Computed values

Compound	Space group	System	Method	Remark	Result
Mg2 Pd2 Y1	I4/mmm	at the lattice parameters of Mg<sub>2</sub>YNi<sub>2</sub>	DFT (PBEsol)	-	density of states within about 0.2 eV of the Fermi level 0.472 states/eV per atom
O5 Sc2 Se1 Sr3	P4/mmm	-	DFT (PBEsol)	-	volume 16.2 Å³/atom
Mo8Pd	I4/mmm	-	HSE06 hybrid DFT	-	calculated band gap 0.00 eV
MgTaIrZn	F-43m	-	PET-OMAD-S (machine-learned potential)	-	bulk modulus 173 GPa
Ge1 Mg1 V1	P4/nmm	-	PET-MAD-S 1.6 (machine-learned potential)	without LO-TO splitting	highest zone-center phonon 309 cm-1
Ag2 Ca1 Ge1 S4	I222	+1.5% [100] uniaxial strain	AM05	-	energy relative to the unstrained cell 0.760 meV/atom; uniaxial stress, positive in tension 0.748 GPa
Ag1 Co2 La1	P4/mmm	-	DFT (PBEsol)	-	magnetic moment 0.33 μB/atom
In3GaPAs3	P3m1	-	DFT-LDA	-	formation energy -0.21 eV/atom
Cl5 H2 In1	P1	-	rVV10	-	electron effective mass 0.70 m_e
Cd4 Hg1 Se6 Zn1	P1	-	Stillinger-Weber (force field)	-	shear modulus (Hill average) 28.98 GPa; Young's modulus (Hill average) 74.09 GPa; highest zone-centre vibration of the computed cell 296.8 cm⁻¹; energy of mixing from Cd2HgSe3 and Cd2ZnSe3 in the Cc structure 2.383 meV/atom; Poisson's ratio (Hill average) 0.279; longitudinal speed of sound in a polycrystal 3.927 km/s
scandium orthoaluminate (ScAlO<sub>3</sub>)	P2<sub>1</sub>/m	-	DFT (PBEsol)	-	calculated band gap 4.85 eV
Li4HfS4	I-42m	-	optB88-vdW	-	elastic Debye temperature 262.5 K
Al4 As2 N1 P1	Pm	at the lattice parameters of Ga<sub>4</sub>NPAs<sub>2</sub>	optB88-vdW	-	calculated band gap 0.00 eV
As1 Br1 Se1	P2<sub>1</sub>/m	-	r2SCAN+D3(BJ)-ATM	-	lowest optical phonon at the zone centre (negative if imaginary) 42.42 cm⁻¹; mean electronic relative permittivity 9.054; long-wavelength refractive index (mean over directions) 3.009
ordered In<sub>0.25</sub>Ga<sub>0.75</sub>Se<sub>0.875</sub>S<sub>0.125</sub>	P3m1	(0001) in-plane biaxial strain of -0.5%	CAM-B3LYP	-	calculated band gap 4.10 eV
ordered Ag<sub>2</sub>MgIn<sub>0.5</sub>Ga<sub>0.5</sub>	P4/mmm	-	r2SCAN meta-GGA	-	density of states within about 0.2 eV of the Fermi level 0.195 states/eV per atom